a-InGaZnO4 containing one V_O (cooling rate = 3 K/ps), realization no. 5 of the 168-atom cell
functional: HSE06 (relaxed in HSE06)
remark: a learned potential made the glass; not checked against measurements; the RPA puts such levels lower in energy
depth of the thermodynamic transition level ε(+2/0) below the CBM, using the most stable site for each charge: -0.17 eV